{"compound": "amorphous SiO2 with 4.1 OH per nm²", "system": "H2O adsorbed on a full inhibitor layer of CF3COOH (bound by CF3COOH + OH* → C2O2F3* + H2O; 3.4 per nm²), 1.45 nm² cell", "method": "transition-state theory on rev-vdW-DF2//r2SCAN+rVV10", "remark": "r2SCAN+rVV10 missed its lab check on layers' densities and losses; one patch of a glass that a learned potential made; the slab has a lower form", "Arrhenius activation energy of molecular desorption at 250 °C [eV]": 0.45, "150 °C rate constant for desorption as the intact molecule, as log10(k/s⁻¹)": 10.5, "250 °C rate constant for desorption as the intact molecule, as log10(k/s⁻¹)": 11.6, "350 °C rate constant for desorption as the intact molecule, as log10(k/s⁻¹)": 12.3, "450 °C rate constant for desorption as the intact molecule, as log10(k/s⁻¹)": 12.7}
{"compound": "amorphous Ta2O5 with 4.7 OH per nm², carrying the product of Ru(chd)(CO)3 → Ru(chd)(CO)2* + CO", "system": "reaction Ru(chd)(CO)2* + H2 → Ru(chd)(CO)2(H2) (which leaves the surface), 1.27 nm² cell", "method": "r2SCAN+rVV10", "remark": "not checked against measurements; one patch of a glass that a learned potential made; the precursor's own reaction is doubtful; the saddle may be that of another motion; the slab has a lower form", "barrier height measured from the adsorbed state [eV]": 0.60, "saddle-point energy relative to the isolated reactants [eV]": 0.50}
{"compound": "clean Cu(111)", "system": "reaction Ru(dmpd)2 → C14H21Ru* + H* (by C-H scission; Ru(dmpd)2 = bis(2,4-dimethylpentadienyl)ruthenium) at a full inhibitor layer of butanethiol (bound by BuSH → C4H9S* + ½ H2; 6.1 per nm²), less one molecule per cell,, lateral cell area 1.48 nm², under 10 Pa of gas", "method": "transition-state theory on rev-vdW-DF2//r2SCAN+rVV10", "remark": "not checked against measurements; a higher saddle may lie on the way; a surface atom is drawn up, over an unknown barrier; an unconfirmed saddle; with estimated vibrations", "Arrhenius activation energy for reaction from the adsorbed state (250 °C) [eV]": 3.61, "log10 of the forward rate constant from the adsorbed state (s⁻¹) at 250 °C": -20.4, "log10 of the reactive sticking probability at 250 °C": -35.4}
{"compound": "bare W(110)", "system": "reaction Ta(NtBu)(NMe2)3 → C10H26N4Ta* + H* (by C-H scission; Ta(NtBu)(NMe2)3 = (tert-butylimido)tris(dimethylamido)tantalum) at a full inhibitor layer of aniline (bound by aniline → C6H6N* + ½ H2; 2.7 per nm²), 1.48 nm² cell", "method": "r2SCAN+rVV10", "remark": "not checked against measurements; an unconfirmed saddle; the inhibitors move aside, over an unknown barrier", "saddle-point energy relative to the isolated reactants [eV]": 0.24, "barrier height measured from the adsorbed state [eV]": 1.26, "ΔETS, inhibited minus uninhibited surface, each at its best site [eV]": 4.27}